DFT results

Calculations on neutral antisite sulfur on the selenium sublattice (SSe) (site 6 of 6) in W2Mo3S4Se6 (space group Cm) (supercell of 30 atoms) with HSE06+D3(BJ) yield a calculated widest gap in the density of states around EF of 1.423 eV and a calculated occupied-unoccupied gap of 1.423 eV.
Calculations on Hf3Zr2S2Se8 (space group Cm) with r2SCAN+D3(BJ) (remark: doubtful) yield a CBM effective mass of 0.52 m0.
Calculations on the (101) surface of V5MnRu4 (space group P4/mmm) (11.5 Å film) with HSE12s yield a density of states N(E) averaged over approximately EF ± 0.2 eV of 0.503 states/eV per atom.
With DFT-HSE06, we obtain for a neutral silicon vacancy defect (VSi) in Sn2Ge5Si (space group Cm) (supercell of 32 atoms) a density of states N(E) averaged over approximately EF ± 0.4 eV of 0.151 states/eV per atom.
With MVS, we obtain for the (001) facet of TiVO4 (space group C2/m) (6.2 Å slab) a magnetic moment of 0.17 μB/atom.
Calculations on the (110) facet of Mg4ZnIn5 (space group P4/mmm) (6.7 Å slab) with DFT-r2SCAN yield a surface energy γ of 0.63 J/m^2.
With DFT-PBEsol, we obtain for Hf2RuSi2 (space group C2/m) a density of states N(E) averaged over approximately EF ± 0.2 eV of 0.436 states/eV per atom, an isotropic shear modulus μ (Hill approximation) of 98.63 GPa, a VRH Young's modulus of 250.7 GPa, a Poisson's ratio (Voigt–Reuss–Hill average) of 0.271, a longitudinal wave velocity of the polycrystalline aggregate of 5.457 km/s and a shear sound speed (polycrystalline) of 3.060 km/s.
Calculations on Sb4As2S3Se6 (space group P-1) with rev-vdW-DF2 yield a cell volume per atom of 25.1 Å³/atom.
Calculations on the (100) facet of Sc5GeS4 (space group I4/m) (8.2 Å slab) with DFT-PBEsol yield a work function of 3.20 eV.
With SOGGA11, we obtain for gallium incorporated on the aluminum sublattice (GaAl) in Pt5AlSi (space group P4/mmm) (on 1 of 4 sublattice sites) a substitutional energy of 1.28 eV.
Calculations on Cu substituting for Au (5-fold site) in Sr2Au3AgGa4 (space group C222) (1 in 9) with DFT-r2SCAN yield a lattice parameter a of 6.279 angstrom, a b lattice parameter of 6.315 angstrom, a lattice parameter c of 10.66 angstrom, a mean distance between the dopant and its 5 nearest neighbours of 2.480 angstrom and a volumetric strain based on volume per atom of -1.194 %.
Calculations on V8Mo4Cr (space group C2/m) with HSE03 yield a density of states N(E) averaged over approximately EF ± 0.4 eV of 0.912 states/eV per atom.
Calculations on a slab model of the (110) surface of lanthanum dititanate (ca. 12 Å thick, in the ordered crystal's own setting) with LDA+SOC yield an electron affinity χ of 2.36 eV.
Calculations on a neutral phosphorus vacancy defect (VP) in BaIr2BP (space group I4mm) (supercell of 25 atoms) with r2SCAN+SOC yield a density of states N(E) averaged over approximately EF ± 0.4 eV of 0.376 states/eV per atom.
With DFT-r2SCAN, we obtain for a neutral H vacancy in Ca2AsH (space group Cmcm) (32-atom cell) a mean outward displacement of first-shell atoms from the defect site of 0.032 angstrom and a greatest distance moved by any host atom of 0.062 angstrom.
With DFT-HSE06, we obtain for the (100) facet of rubidium tin trichloride (space group P21/m) (16.5 Å slab) a surface energy γ of 0.09 J/m^2.